Within PBEsol, Ca$_{2}$Ni$_{3}$CuSnSi (space group #156) is found to have a density of states within about 0.2 eV of the Fermi level of 0.536 states/eV per atom, a shear modulus (Hill average) of 37.25 GPa, a Young's modulus (Hill average) of 95.12 GPa, an elastic constant C11 of 184.8 GPa, an elastic constant C12 of 76.71 GPa and an elastic constant C13 of 21.47 GPa. Within PBEsol, FeCoIn (space group #107) is found to have a density of states within about 0.2 eV of the Fermi level of 0.759 states/eV per atom, a mean Fermi velocity of 3.480 10⁵ m/s, a spin polarisation near the Fermi level of -48.03 %, a shear modulus (Hill average) of 59.72 GPa, a Young's modulus (Hill average) of 157.4 GPa and an elastic constant C11 of 190.0 GPa.